compound  space group  theory  density of states within about 0.2 eV of the Fermi level [states/eV per atom]  spin polarisation near the Fermi level [%]  largest spin moment on one atom [μB]
Co5 Cr2 Ni1  I4/mmm  HSE06  0.161  2.39  2.990